Calculated properties

PBE+D3(BJ) gives a 2D sheet of Bi<sub>2</sub>Te<sub>2</sub>S (space group R3m) (2 layers) (remark: doubtful) an ionization potential of 4.7 eV.
HSE06 predicts that In<sub>2</sub>AlAs<sub>2</sub>Sb(11-20) (space group P3m1) (4.3 Å film) has a calculated band gap of 2.2 eV.
PET-MAD-S 1.6 (machine-learned potential) gives PdPtGeSi (space group Pm) a bulk modulus of 149 GPa.
PBE gives the point defect Hg<sub>In</sub> (4-fold site) in Ca<sub>2</sub>In<sub>2</sub>O<sub>5</sub> (space group Ima2) (1 in 8) a lattice constant a of 15.40 Å, a lattice constant b of 5.944 Å, a lattice constant c of 5.793 Å, a mean distance from the doped site to its 4 nearest neighbours of 2.301 Å and a change in volume per atom of 0.804 %.
LDA predicts that the (10-10) surface of breithauptite (NiSb) (space group P63/mmc) (6.8 Å film) has a work function of 4.8 eV.
PBEsol predicts that gamma-Ni has a density of states within about 0.2 eV of the Fermi level of 1.585 states/eV per atom, a mean Fermi velocity of 2.936 10⁵ m/s, a spin polarisation near the Fermi level of -78.97 % and a largest spin moment on one atom of 0.611 μB. When it is measured, the ordered moment is 0.6 μB (fcc, for Ni, 0 K, neutron diffraction).
r2SCAN gives Sn<sub>2</sub>SSe(100) (space group Pmn2<sub>1</sub>) (6.2 Å film) an electron affinity of 4.3 eV.
MACE-MPA-0 (machine-learned potential) predicts that chalcopyrite LiInSe<sub>2</sub> has a formation energy of -0.9 eV per atom.
r2SCAN gives ScAlO<sub>3</sub>(11-20) (space group R3c) (10.1 Å film) a mean distance to the nearest neighbour of 1.896 Å, a distance between the film's outermost nuclei of 9.235 Å and a shortest distance between two atoms of 1.802 Å.
LDA predicts that chalcopyrite CuInSe<sub>2</sub>(110) (space group I-42d) (4.1 Å film) has a calculated band gap of 1.3 eV. Measurements on bulk CuInSe2 (chalcopyrite, I-42d) find a band gap of 1.04 eV.
PBE predicts that the (100) surface of Co2NiAl (space group I4/mmm) (5.3 Å film) has a surface energy of 2.2 J/m².
HSE06 gives BeZnO<sub>2</sub>(11-20) (space group P3m1) (4.5 Å film) an ionization potential of 7.3 eV.
PBEsol gives the (100) surface of CoFe (space group Cmmm) (8.3 Å film) a net magnetic moment of 2.2 μB per atom.
PBEsol gives Cd<sub>2</sub>SeTe(11-20) (space group R3m) (4.5 Å film) an ionization potential of 5.5 eV.
PBE+D3(BJ) predicts that a sheet of SnMoS4 (space group Pmmn) (1 layer) has a cleavage energy of 0.5 J/m².
MACE-MPA-0+D3(BJ) (machine-learned potential) predicts that MgZnO<sub>2</sub> (space group R-3m) has a volume of 10 Å³ per atom.